* Ba$_{4}$P$_{2}$IBr [P2/m]: r²SCAN+D4 (remark: doubtful) hole mass (harmonic mean over directions) 1.614 m_e
* KHBr$_{2}$ [C2/c]: PBEsol lowest optical phonon at the zone centre (negative if imaginary) 20.18 cm⁻¹, mean electronic relative permittivity 2.693, long-wavelength refractive index (mean over directions) 1.641